Simulation summary

Within HSE, Zr_Ti in rutile (titania) (remark: this charge state isn't settled) is found to have a magnitude of the Zr displacement from its lattice site for defect charge +2 of 0.11 angstrom.